DFT results

r2SCAN gives Sr$_{3}$AlGe$_{2}$ (space group #62) a volume per atom of 30 Å^3/atom.
r2SCAN+rVV10 gives Ba$_{8}$SbP$_{4}$ (space group #12) a volume per atom of 47 Å^3/atom.
r2SCAN+U+rVV10 predicts that RbMnH2Cl8 (space group P-1) has a volume per atom of 24 Å^3/atom.
r2SCAN+rVV10 predicts that K5OBr2 (space group P21/m) has a volume per atom of 40 Å^3/atom.
r2SCAN gives Y$_{4}$N$_{2}$S (space group #12) a volume per atom of 19 Å^3/atom.
r2SCAN+U gives Ti2O2F3 (space group Cc) a volume per atom of 12 Å^3/atom.
r2SCAN gives Cs$_{2}$KNp$_{2}$O$_{7}$ (space group #4) a volume per atom of 18 Å^3/atom.
r2SCAN gives MnRuP (space group Pm) a volume per atom of 13 Å^3/atom.
r2SCAN+rVV10 predicts that Ba3Sr2As3 (space group P63/mcm) has a volume per atom of 34 Å^3/atom.
r2SCAN gives Li$_{6}$AgU$_{2}$N$_{6}$ (space group #163) a volume per atom of 11 Å^3/atom.
r2SCAN+U+rVV10 gives K$_{2}$EuCuCl$_{6}$ (space group #2) a volume per atom of 26 Å^3/atom.
r2SCAN gives La$_{2}$Sc$_{2}$Si$_{2}$N (space group #139) a volume per atom of 22 Å^3/atom.